Zr6N5 (C2/m), F-for-N substitution (F_N) (site 1 of 3), 1 out of 15; r²SCAN+D3(BJ)-ATM (remark: doubtful: it includes the strain energy of another functional's geometry); substitution energy E_sub: 0.63 eV
TiGe2O6 (C222); LDA; maximum zone-centre vibrational frequency of the computational cell: 1019 cm⁻¹